According to r²SCAN+rVV10 shifted to the HSE06 gap, RbTlGeSe2S (C2/m) has a computed energy difference ΔE (absorption onset minus band gap) of 0.38 eV, a direct optical absorption onset E$_{onset}$ at 10 μm⁻¹ of 2.80 eV, a 589 nm absorption coefficient due to k-conserving transitions of 0.00 per μm and a maximum theoretical PV efficiency for a 0.5-micrometer-thick absorber (direct absorption only) of 8.7 %. According to r²SCAN shifted to the HSE06 gap + spin-orbit coupling, BaPb4S5 (Immm) has a computed energy difference ΔE (absorption onset minus band gap) of 0.12 eV, a direct optical absorption onset E$_{onset}$ at 10 μm⁻¹ of 1.76 eV, a 589 nm absorption coefficient due to k-conserving transitions of 20 per μm and a maximum theoretical PV efficiency for a 0.5-micrometer-thick absorber (direct absorption only) of 28.6 %. According to r²SCAN+rVV10 shifted to the HSE06 gap, K$_{3}$Pm$_{3}$ZrS$_{8}$ (R-3m) (remark: 4f levels left out) has a computed energy difference ΔE (absorption onset minus band gap) of 0.39 eV, a direct optical absorption onset E$_{onset}$ at 10 μm⁻¹ of 3.49 eV, a 589 nm absorption coefficient due to k-conserving transitions of 0.00 per μm and a maximum theoretical PV efficiency for a 0.5-micrometer-thick absorber (direct absorption only) of 3.6 %. According to r²SCAN+rVV10 shifted to the HSE06 gap, Ga$_{2}$S$_{3}$ (Cmc2$_{1}$) has a computed energy difference ΔE (absorption onset minus band gap) of 0.12 eV, a direct optical absorption onset E$_{onset}$ at 10 μm⁻¹ of 3.66 eV, a 589 nm absorption coefficient due to k-conserving transitions of 0.00 per μm and a maximum theoretical PV efficiency for a 0.5-micrometer-thick absorber (direct absorption only) of 7.1 %. According to r²SCAN+rVV10 shifted to the HSE06 gap, Rb$_{2}$CaUSe$_{4}$ (P2/m) has a computed energy difference ΔE (absorption onset minus band gap) of 0.55 eV, a direct optical absorption onset E$_{onset}$ at 10 μm⁻¹ of 3.31 eV, a 589 nm absorption coefficient due to k-conserving transitions of 0.00 per μm and a maximum theoretical PV efficiency for a 0.5-micrometer-thick absorber (direct absorption only) of 5.6 %. At the r²SCAN shifted to the HSE06 gap level, NaCuSc$_{2}$Se$_{4}$ (Cmcm) shows a computed energy difference ΔE (absorption onset minus band gap) of 0.52 eV, a direct optical absorption onset E$_{onset}$ at 10 μm⁻¹ of 2.66 eV, a 589 nm absorption coefficient due to k-conserving transitions of 2.7 per μm and a maximum theoretical PV efficiency for a 0.5-micrometer-thick absorber (direct absorption only) of 20.1 %. At the r²SCAN+rVV10 shifted to the HSE06 gap level, K$_{2}$PtBr$_{6}$ (C2/m) shows a computed energy difference ΔE (absorption onset minus band gap) of 0.33 eV, a direct optical absorption onset E$_{onset}$ at 10 μm⁻¹ of 2.85 eV, a 589 nm absorption coefficient due to k-conserving transitions of 0.00 per μm and a maximum theoretical PV efficiency for a 0.5-micrometer-thick absorber (direct absorption only) of 10.8 %. At the r²SCAN+rVV10 shifted to the HSE06 gap level, HgBeTe2 (Cm) shows a computed energy difference ΔE (absorption onset minus band gap) of 0.21 eV, a direct optical absorption onset E$_{onset}$ at 10 μm⁻¹ of 2.36 eV, a 589 nm absorption coefficient due to k-conserving transitions of 5.3 per μm and a maximum theoretical PV efficiency for a 0.5-micrometer-thick absorber (direct absorption only) of 26.0 %. At the r²SCAN shifted to the HSE06 gap level, Ag4GeO4 (P-1) shows a computed energy difference ΔE (absorption onset minus band gap) of 0.49 eV, a direct optical absorption onset E$_{onset}$ at 10 μm⁻¹ of 2.62 eV, a 589 nm absorption coefficient due to k-conserving transitions of 5.0 per μm and a maximum theoretical PV efficiency for a 0.5-micrometer-thick absorber (direct absorption only) of 22.3 %. According to r²SCAN+rVV10 shifted to the HSE06 gap, BaIn$_{2}$Te$_{4}$ (I422) has a computed energy difference ΔE (absorption onset minus band gap) of 0.85 eV, a direct optical absorption onset E$_{onset}$ at 10 μm⁻¹ of 2.62 eV, a 589 nm absorption coefficient due to k-conserving transitions of 0.074 per μm and a maximum theoretical PV efficiency for a 0.5-micrometer-thick absorber (direct absorption only) of 9.4 %. At the r²SCAN shifted to the HSE06 gap level, Li2TaNbRu2Ge2 (P-4m2) shows a computed energy difference ΔE (absorption onset minus band gap) of 1.02 eV, a direct optical absorption onset E$_{onset}$ at 10 μm⁻¹ of 2.08 eV, a 589 nm absorption coefficient due to k-conserving transitions of 13 per μm and a maximum theoretical PV efficiency for a 0.5-micrometer-thick absorber (direct absorption only) of 8.8 %. At the r²SCAN+rVV10 shifted to the HSE06 gap level, K3AuSe13 (P2/c) shows a computed energy difference ΔE (absorption onset minus band gap) of 0.12 eV, a direct optical absorption onset E$_{onset}$ at 10 μm⁻¹ of 1.96 eV, a 589 nm absorption coefficient due to k-conserving transitions of 22 per μm and a maximum theoretical PV efficiency for a 0.5-micrometer-thick absorber (direct absorption only) of 28.3 %. According to r²SCAN shifted to the HSE06 gap, Pu$_{3}$O$_{8}$ (Cmcm) has a computed energy difference ΔE (absorption onset minus band gap) of 0.10 eV, a direct optical absorption onset E$_{onset}$ at 10 μm⁻¹ of 1.70 eV, a 589 nm absorption coefficient due to k-conserving transitions of 31 per μm and a maximum theoretical PV efficiency for a 0.5-micrometer-thick absorber (direct absorption only) of 29.1 %. At the r²SCAN shifted to the HSE06 gap level, Zn3In2O6 (R3m) shows a computed energy difference ΔE (absorption onset minus band gap) of 0.05 eV, a direct optical absorption onset E$_{onset}$ at 10 μm⁻¹ of 3.32 eV, a 589 nm absorption coefficient due to k-conserving transitions of 0.00 per μm and a maximum theoretical PV efficiency for a 0.5-micrometer-thick absorber (direct absorption only) of 15.8 %. According to r²SCAN shifted to the HSE06 gap, K$_{3}$OsO$_{4}$(OH)$_{2}$ (P2$_{1}$/m) has a computed energy difference ΔE (absorption onset minus band gap) of 0.06 eV, a direct optical absorption onset E$_{onset}$ at 10 μm⁻¹ of 4.18 eV, a 589 nm absorption coefficient due to k-conserving transitions of 0.00 per μm and a maximum theoretical PV efficiency for a 0.5-micrometer-thick absorber (direct absorption only) of 8.1 %. According to r²SCAN+rVV10 shifted to the HSE06 gap, Na3Tm2SbTe6 (C2/m) (remark: 4f levels left out) has a computed energy difference ΔE (absorption onset minus band gap) of 0.11 eV, a direct optical absorption onset E$_{onset}$ at 10 μm⁻¹ of 2.50 eV, a 589 nm absorption coefficient due to k-conserving transitions of 0.00 per μm and a maximum theoretical PV efficiency for a 0.5-micrometer-thick absorber (direct absorption only) of 13.1 %.